Calculated properties

bilayer of HfSSe (Se-Hf-S from the bottom) on HfSSe (S-Hf-Se from the bottom) sliding from AbC AbC to AbC BcA stacking, sites lettered from the bottom, anions in capitals | r2SCAN+rVV10 (remark: not checked against measurements) | lattice constant set equal to that of the freestanding monolayer: 3.687 Å | unsigned potential step across a free-standing HfSSe layer on this lattice: 0.055 V | E_b (AbC AbC): 17.62 meV/Å^2 | sliding energy barrier from AbC AbC stacking: 25.98 meV per unit cell | area-normalized sliding barrier from AbC AbC stacking: 2.207 meV/Å^2 | barrier to interlayer sliding from the AbC BcA stacking order: 5.05 meV per unit cell
bare Al(111), intact adsorbed Si(OEt)4, coverage 0.91 per nm² | r2SCAN on r2SCAN+rVV10 geometries | Φ (with adsorbate): 3.02 eV
amorphous 1:3:6 indium-gallium-zinc oxide, O atom (bonded to 2 Ga and 1 Zn; 3.27 Å from the defect) at interstitial H (charge +1; as a hydroxyl; nearest metals Zn at 2.4 Å, Zn at 2.4 Å, Zn at 2.6 Å, Ga at 2.8 Å and Zn at 2.8 Å) | HSE06 on r2SCAN geometries (remark: such values missed their lab check; a learned potential made the glass; includes a lasting rearrangement of the glass) | nuclear quadrupole coupling constant C_Q of ¹⁷O: 5.03 MHz
bixbyite yttrium sesquioxide, Zr replacing Y, charge 0, spin 1/2, on the Y site with 6 O at a mean 2.28 Å, about C3 symmetry, nucleus: Y with 6 O at 2.24 to 2.34 Å, 3.81 Å from the atom with the most spin, mean of 3 alike | DD-PBE0 on HSE06 geometries (remark: hardly checked against measurements for such a metal; the isotropic part lacks core polarization) | isotropic hyperfine constant a of yttrium-89: -1.13 MHz | anisotropic ⁸⁹Y hyperfine parameter b (A∥ = a + 2b): -1.10 MHz
ZrCl4 + CH3CH(CH3)OH → Zr(CH3CH(CH3)O)Cl3 + HCl (protonolysis, gas phase) | PBE0-D3(BJ)//ωB97X-D3(BJ) (remark: the same calculation in ωB97M-V missed its lab check on transition metals' reaction enthalpies) | heat of reaction ΔH at 298 K: -9.2 kJ mol⁻¹
a-GaZnO (Ga:Zn = 5:1), Ga atom (bonded to 5 O; 2.84 Å from the defect) at interstitial H (charge +1; as a hydroxyl; nearest metals Ga at 2.4 Å, Ga at 2.4 Å, Ga at 2.8 Å, Ga at 3.0 Å and Ga at 3.1 Å) | r²SCAN (remark: such values missed their lab check; a learned potential made the glass) | ⁷¹Ga QCC (C_Q): 21.2 MHz | asymmetry η_Q of the quadrupole coupling tensor: 0.13
amorphous In-Ga-Zn oxide (In:Ga:Zn = 3:1:2), Zn atom (with a share of the trapped electrons; neighbours O at 1.92, 2.08 and 2.21 Å; nearest metal Ga at 2.47 Å; 2.64 Å from the defect) at interstitial H (charge -1; as a hydroxyl; nearest metals Ga at 2.3 Å, Zn at 2.6 Å, In at 2.7 Å, Ga at 2.8 Å and In at 2.8 Å) | r²SCAN (remark: such values missed their lab check; a learned potential made the glass; it may ionize in a larger cell; metals trap two of the electrons, and in HSE06 such forms are almost never as stable as charge +1) | C_Q(⁶⁷Zn): 27.9 MHz | asymmetry η_Q of the quadrupole coupling tensor: 0.76
cubic AlGa3P4 (No. 215), In replacing Ga, an ordered alloy | DD-RSH-CAM | sole stable charge state: 0.00 e
H/Si(100)-(2×1) with H-Si-Si-H dimers, etch step (*Si)2(*SiH)Si• + CH3Cl(g) → (*Si)2(*SiH)SiCl + CH3(g) (the dangling bond taking Cl from CH3Cl), 1.18 nm² cell | transition-state theory on RPBE//r2SCAN+rVV10 (remark: r2SCAN+rVV10 missed its lab check on barriers; semilocal DFT tends to lower or remove radicals' barriers) | log₁₀ of the barrier-crossing rate (s⁻¹ per free site) from the gas phase at 25 °C and 1 Torr: -2.6 | log₁₀ of the barrier-crossing rate (s⁻¹ per free site) from the gas phase at 250 °C and 1 Torr: 0.2 | log₁₀ of the barrier-crossing rate (s⁻¹ per free site) from the gas phase at 600 °C and 1 Torr: 1.8
ZB gallium monoarsenide, complex of a Ga-on-As antisite and B replacing Ga, charge +1, spin 1/2, about Cs symmetry, nucleus: As with 1 B at 2.14 Å and 3 Ga at 2.47 to 2.49 Å, 3.47 Å from the atom with the most spin, mean of 2 alike | HSE06 (remark: probably depends on the cell's size) | C_Q(⁷⁵As): 21.0 MHz | asymmetry of the EFG tensor: 0.13 | net unpaired spin inside the atomic Voronoi polyhedron: 0.010 electrons | atomic s spin population ρ_s (PAW sphere): 0.001 electrons | local p-channel spin population (PAW-sphere projection): 0.006 electrons
N2 on CH2CHCHCH2/Mo(110) at a precoverage of 1.8 CH2CHCHCH2/nm², 1.12 nm² cell | RPBE//rev-vdW-DF2 (remark: the same calculation in rev-vdW-DF2 missed its lab check on clean surfaces; the layer has a lower arrangement that the search missed) | adsorption energy ΔE_ads (exothermic negative): -0.78 eV | E_ads − E_ads(clean surface), positive if weaker: -0.01 eV
LiF(100) surface, ligand transfer F* + Zn(C2H5)2 → C2H5* + ZnF(C2H5), which hands C2H5 to a top Li atom (originally bonded to 5 F), 1.18 nm² cell | rev-vdW-DF2//r2SCAN+rVV10 (remark: not checked against measurements) | adsorption energy of the reactant in the initial state, negative when bound: -0.33 eV | ΔE_r from isolated reactants to desorbed products: 2.52 eV
HfSiO4 (I41/amd), B on Si's site next to F on O's site, charge +1, spin 1/2, about Cs symmetry, nucleus: Si with 4 O at 1.62 to 1.63 Å, 3.2 Å from the atom with the most spin | HSE06 (remark: the isotropic part lacks core polarization) | ²⁹Si isotropic hyperfine coupling constant: 1.37 MHz | anisotropic part b of the silicon-29 hyperfine interaction (where A∥ = a + 2b): -0.34 MHz
N on O's site near the interface of amorphous Al2O3 on β-Ga2O3(-201), 5.9 Å into the β-Ga2O3 from interface 1 | TASK (remark: one site in one model; shallow levels aren't counted) | thermodynamically stable charge state with Fermi level at the valence band edge of β-Ga2O3: 1 e | favored defect charge state with the Fermi level at E_C of β-Ga2O3: -1 e
cubic magnesium monoxide (No. 225), Os replacing Mg, charge -1, spin 1/2, about D4h symmetry, nucleus: Os with 6 O at 2.19 to 2.43 Å, part of the defect and with the most spin | HSE06 (remark: transition-metal guests' couplings missed their lab check; much of the isotropic part may be the PAW potential's error; the PAW potential made test molecules' isotropic parts too large; the orbital term is left out, and may be large; the isotropic part lacks core polarization; in a test radical the isotropic part was over 25% off the all-electron value) | osmium-189 hyperfine tensor eigenvalue closest to zero: 833 MHz | principal value of A(¹⁸⁹Os) of intermediate magnitude: 833 MHz | principal ¹⁸⁹Os hyperfine coupling constant of largest magnitude: 967 MHz
beta-trisilicon tetranitride (No. 176), complex of Ge replacing Si and C replacing N, in its lowest form at each charge | HSE06 (remark: not checked against measurements) | lowest principal elastic dipole moment at charge +1 and E_F = E_v (positive sign: defect expands the lattice): -6.6 eV | middle principal elastic dipole moment at charge +1, Fermi level at VBM (sign convention: positive expands the crystal): 13.9 eV | largest eigenvalue of the defect force-dipole tensor at charge +1, with the Fermi level at the valence band edge (positive when the defect expands the lattice): 15.2 eV
bare (0001) surface of θ-TaN ending in an Ta layer, ordered monolayer of the amine C8H19N (R-NH2 → RNH2*, R = octyl), 3.84 molecules per nm², 2 per cell | BEEF-vdW on rev-vdW-DF2 geometries (remark: not checked against measurements; the uncoated surface has a lower, rebuilt form) | average reaction energy per adsorbate (uncoated surface and gas as reference, negative = favourable): -1.28 eV
hydrogen abstraction from H2O* by acac*, yielding OH* and Hacac*, on Rh(100), Hacac: acetylacetone (enol), acac: acetylacetonate | optB88-vdW//rev-vdW-DF2 (remark: not checked against measurements) | ΔE_rxn (species adsorbed separately): -0.33 eV
2H-aluminium nitride, complex of Ge replacing Al and Ca replacing Al, charge -1, spin 1/2, about C1 symmetry, nucleus: Ge with 4 N at 1.88 to 2.01 Å, part of the defect and with the most spin | HSE06 (remark: this charge is never the stable one; the isotropic part lacks core polarization) | ⁷³Ge Fermi contact hyperfine interaction: -479 MHz | ⁷³Ge dipolar hyperfine constant T (A∥ = a_iso + 2T): -10.2 MHz
rhombohedral LaAlO3 (R-3c), Mg on Al's site next to a vacancy of O, in its lowest form at each charge | r²SCAN (remark: not checked against measurements) | donor level (1+/0) above E_v: 2.85 eV
SiO2(101) surface in the α-cristobalite phase with a silanol number of 4.9 OH/nm² (single silanols), etch step (*NH)SiF2(CH3) + HCl(g) → *NH2 + SiClF2(CH3)(g) (HCl breaking the last Si-N back bond), 1.63 nm² cell | r2SCAN+rVV10 (remark: not checked against measurements) | energy of adsorption before reaction (negative = favourable): -0.32 eV | relative energy of the separated products (separated reactants = 0): 0.03 eV | ΔE on going from isolated reactants to isolated products at the preferred site among those tested: -0.08 eV | energy of reaction from infinitely separated reactants to surface-bound products prior to desorption: -0.46 eV | desorption energy E_des of the volatile product: 0.49 eV
O-precovered Ir(211) (9.1 O per nm²) with adsorbed O3, 1.09 nm² cell | optB88-vdW//rev-vdW-DF2 (remark: the same calculation in rev-vdW-DF2 missed its lab check on clean surfaces; the layer rearranges into a higher form than its reference, and a lower one may exist; an adsorbed state may be short-lived; it may split as it lands; the layer has a lower arrangement that the search missed; the search may have missed a lower arrangement of the layer) | adsorption energy ΔE_ads (exothermic negative): -1.21 eV
reaction Co(Me-amd)2(g) + 2 SiH2I2(g) → CoSi2(s) + 2 C2H2(g) + 4 HCN(g) + 7 H2(g) + 2 I2(g), Me-amd: N,N'-dimethylacetamidinate | ωB97M(2) with measured sublimation enthalpies and rev-vdW-DF2's formation energy of the solid (remark: the same calculation in ωB97M-V missed its lab check) | reaction enthalpy at 298 K: 10.33 eV
nitrided SiO2 on the polar faces of 4H-SiC, C atom (bonded to 4 Si at 1.86 to 1.92 Å; 2.4 Å from the defect's centre; 3.3 Å into the 4H-SiC from the interface at the C face (000-1) of 4H-SiC) at interstitial H (charge -1; 2.1 Å into the 4H-SiC from the interface at the C face (000-1) of 4H-SiC) in a stack | r2SCAN ΔSCF on HSE06 geometries (remark: atoms' shifts narrowly missed their lab check; one small model of the interface) | E_B(C 1s) − ⟨E_B⟩(C 1s inside defect-free 4H-SiC): -0.43 eV
a-InGaO (In:Ga = 1:2), O atom (bonded to 2 Ga; 3.14 Å from the defect) at interstitial H (charge -1; as a hydroxyl; nearest metals Ga at 2.4 Å, In at 2.7 Å, Ga at 2.8 Å, Ga at 3.1 Å and Ga at 3.2 Å) | LAK on r2SCAN geometries (remark: such values missed their lab check; a learned potential made the glass; metals trap two of the electrons, and in HSE06 such forms are almost never as stable as charge +1; includes a lasting rearrangement of the glass) | nuclear quadrupole coupling constant C_Q of ¹⁷O: -5.13 MHz
reaction Ni(Me-amd)2* → Ni(Me-amd)* + Me-amd* on Al/Ni-terminated NiAl(110) precovered with 21.9 Ni per nm², 1.64 nm² cell, Me-amd: N,N'-dimethylacetamidinate | rev-vdW-DF2 (remark: this method missed its lab check on clean surfaces' barriers; DFT didn't follow the whole path) | E_a,app (from the gas-phase reactant): -4.10 eV
interstitial Cu at the Σ13 (510)[001] symmetric tilt grain boundary in rock-salt TiN, one solute atom per 0.91 nm² | r²SCAN (remark: not checked against measurements) | segregation energy for the energetically preferred site, interstitial solute in bulk TiN as reference (negative = stable segregation): -7.33 eV
stibnite diantimony trisulfide (No. 62), Ge replacing Sb, on the 4c site with 5 S neighbours at a mean 2.70 Å | r2SCAN+rVV10 with HSE06 band edges (remark: such peaks were too low in GaN; this method missed its lab check on levels) | free-to-bound emission peak (radiative electron capture, initial q = 0): 0.75 eV
diamond (carbon), complex of Sn on a lattice site and N on a lattice site, charge -1, atom: N with 2 C at 1.35 Å and 1 Sn at 1.84 Å, part of the defect | PBEsol ΔSCF on r2SCAN geometries (remark: such values missed their lab check; one k-point can split like atoms by about 0.3 eV) | N 1s binding energy minus that of nitrogen substituting for carbon in charge state +1: -7.04 eV
the aqueous cleavage of the Si-O bond of Si(CF3)(OH)2-OSiH3 (a cluster model of a low-k film or a silane's monolayer) by acid hydrolysis with H3O⁺, 3 further explicit waters, etchant at 1 mol/L, associative path | ωB97M-V/C-PCM//B3LYP-D4 (remark: this method missed its lab check; probably too high, as the hydronium must stay beside the bond) | G(product complex) − G(separated reactants) at 25 °C: 63.9 kJ mol⁻¹
subsurface F_i at the Si-terminated hexagonal MoSi2(10-11) surface, 1.4 F atoms/nm², most stable site up to 2.15 Å deep | RPBE on rescaled rev-vdW-DF2 geometries (remark: the same calculation in rev-vdW-DF2 missed its lab check on pure metals) | E_abs of F (gas ref. HF − 0.5 H2, exothermic negative): 3.76 eV | energy difference ΔE with respect to F at the surface adsorption site: 4.77 eV
single Co impurity atom in low-density glassy SiO2, charge +1, mean over cells' lowest sites | r²SCAN (remark: this method missed its lab check; the glass is a bond-switching model) | distance from Co to its nearest neighbor: 2.04 Å